Computed values

formula & symmetry & theory & remark & formation enthalpy [eV per atom] \\
\hline
B$_6$HfV$_2$ & P6/mmm, no. 191 & MACE-MPA-0 (machine-learned potential) & - & -0.8 \\
La$_2$Zn & Cmcm, no. 63 & PET-MAD-S 1.6 (machine-learned potential) & doubtful: it relaxed to a cell whose proportions differ from the given one's by over 8% & -0.2 \\
Ga$_2$Mg$_3$O$_6$ & R3m, no. 160 & GGA-PBEsol & - & -2.3 \\
Al$_3$Ga$_5$Sb$_8$ & Amm2, no. 38 & HSE06 & - & -0.3 \\
F$_6$PbSr & R$\bar{3}$, no. 148 & GGA-PBEsol & - & -2.7 \\
BaMgIn3 & I4mm & r²SCAN+rVV10 & - & -0.5 \\
S$_3$Sr$_2$Y & P$\bar{3}$m1, no. 164 & OFR2 & doubtful: it includes the strain energy of another functional's geometry & -2.2 \\
Ba2TiS2Se2 & I4/mmm & GGA-PBEsol & - & -1.8 \\